PET-OMat-S (machine-learned potential) run on PdCo₈ (space group I4/mmm) finished: formation enthalpy = 0.04 eV/atom
LDA run on MoSi2-type Ti₂Pd finished: formation enthalpy = -0.48 eV/atom
PET-OMAD-S (machine-learned potential) run on MgTlInSnS₄ (space group I222) finished: formation enthalpy = -0.61 eV/atom
LDA run on bismuth antimonate (space group I4₁/a) finished: formation enthalpy = -1.64 eV/atom